DFT results

Task: estimate the r2SCAN+rVV10 result for EuSbSc (I4/mmm, #139).
Answer: formation energy -1.0 eV per atom

Task: estimate the r2SCAN result for Mo₂Ti₃Zn (Cmmm, #65).
Answer: interband ε_2 averaged over 800–2500 nm 47

Q: What does r2SCAN give for Cm2O2(CN2) (P-3m1)?
A: The m_h* (ab plane) is 3.4 m_e and the m*_h,∥c is 4.6 m_e.

Task: estimate the r2SCAN result for Hf₂Ni₂Pd (P4/mbm, #127).
Answer: λ at the reflectance dip 410 nm and dip reflectivity R_dip 44 %

Q: What does r2SCAN+U give for Ba3Cr2NpO9 (P-3m1)?
A: The magnitude of the spin contribution to the chromium magnetic moment in the presence of SOC is 2.39 μ_B and the magnitude of the spin contribution to the neptunium magnetic moment in the presence of SOC is 0.91 μ_B.

Q: What does r2SCAN give for Au₆RhZr₂ (C2/m, #12)?
A: The computed band gap including spin-orbit coupling is 0.00 eV.

Task: estimate the r2SCAN result for Ba₃Pb₅ (Cmcm, #63).
Answer: orbital-resolved DOS at E_F for Ba 5d (eV⁻¹ per Ba atom) 0.55, orbital-resolved DOS at E_F for Pb 6s (eV⁻¹ per Pb atom) 0.023 and orbital-resolved DOS at E_F for Pb 6p (eV⁻¹ per Pb atom) 0.43

Q: What does r2SCAN+rVV10 give for C2H14B2N2 (P21/c)?
A: The C 2p orbital occupancy per atom is 3.2, the occupied C 2p band centre relative to the VBM is -3.88 eV, the H 1s orbital occupancy per atom is 0.8, the occupied H 1s band centre relative to the VBM is -3.49 eV, the B 2p orbital occupancy per atom is 2.3 and the occupied B 2p band centre relative to the VBM is -1.31 eV.

Task: estimate the r2SCAN result for FeNaTe₃V (P2₁/m, #11).
Answer: magnetic moment per atom 0.3 Bohr magnetons per atom

Task: estimate the r2SCAN result for LaFeSi2 (Cmcm).
Answer: mean atomic volume 19 A^3/atom

Q: What does r2SCAN+U give for LaMnNbO₆Sr (Pc, #7)?
A: The principal EFG component V_zz at the Sr site is -4.79 ×10²¹ V/m², the Sr-site field-gradient asymmetry parameter is 0.39, the absolute value of eQV_zz/h at the strontium nucleus is 35.3 MHz, the maximum strontium nuclear quadrupole resonance (NQR) frequency is 5.81 MHz, the principal EFG component V_zz at the La site is -10.5 ×10²¹ V/m² and the La-site field-gradient asymmetry parameter is 0.35.

Task: estimate the HSE06 result for PoRb₂S₂Ti (Cmcm, #63).
Answer: computed E_gap 1.4 eV

Task: estimate the r2SCAN result for Ba₈Pd₄Pt (R3̄m, #166).
Answer: magnetic moment per atom 0.0 Bohr magnetons per atom

Task: estimate the r2SCAN+U result for Ba₃LiMo₂O₉ (P3̄m1, #164).
Answer: local magnetic moment on Mo 0.28 μ_B

Q: What does r2SCAN give for Ca₂F₆Mg (P4₂/mnm, #136)?
A: The absolute value of eQV_zz/h at the magnesium nucleus is 3.03 MHz and the maximum magnesium nuclear quadrupole resonance (NQR) frequency is 0.855 MHz.

Task: estimate the r2SCAN result for Ti4Nb4Pt (Fmmm).
Answer: Ti 3d orbital occupancy per atom 2.8, mean energy of the filled titanium 3d states measured from the Fermi level -1.40 eV, Nb 4d orbital occupancy per atom 4.4, mean energy of the filled niobium 4d states measured from the Fermi level -1.76 eV, Pt 5d orbital occupancy per atom 8.8 and mean energy of the filled platinum 5d states measured from the Fermi level -4.40 eV